Calculations on the lithium chromium selenide LiCrSe₂ (R3m) with DFT (PBEsol) yield a mean atomic volume of 19.4 A^3/atom.